First-principles data

r²SCAN predicts that a neutral Al_Y center in YAlO3 [No. 167] (pure-element reservoirs, 40-atom supercell) has a ΔEf of 3.61 eV.
r²SCAN predicts that Pd5AuCu2 [I4/mmm] has a lattice constant a of 5.443 Å and a unit-cell parameter c of 7.814 Å.
HSE predicts that a neutral V_Sb center in Cs4RbCuSb2 [No. 166] (32-atom supercell) has a computed widest DOS gap near the Fermi level EF of 0.783 eV, a total magnetization of the cell of 1 μ_B and a maximum local spin moment of 0.059 μ_B.
GGA-PBEsol gives Nb substituting for Ti (site 2 of 3) in Ti3TaAl2C2 [P3m1] (1 in 12) an energy of substitution of 0.16 eV.